Calculated properties

| crystal | space group | method | remark | net magnetization [μ_B/atom] | experiment |
|---|---|---|---|---|---|
| TlAgSe<sub>2</sub> | No. 162 | BEEF-vdW | - | 0.0 | - |
| Mo2N | I41/amd | revPBE | - | 0.0 | - |
| D022 vanadium trialuminide | - | LDA | - | 0.0 | - |
| orthorhombic gadolinium orthoferrite | - | PBE0 | in its own antiferromagnetic order | 0.0 | saturation moment per atom 0.0098 μB (orthoferrite, in a saturating field, weak ferromagnetic moment of canted antiferromagnet) |
| orthorhombic copper germanate | - | revPBE+D3 | in its own antiferromagnetic order | 0.0 | - |
| B2 ZrRu | No. 221 | optB88-vdW | - | 0.0 | - |
| CoB (cobalt monoboride) | No. 62 | LAK | in its own antiferromagnetic order | 0.0 | - |
| ScMn<sub>2</sub> Laves phase | - | AM05 | - | 0.0 | - |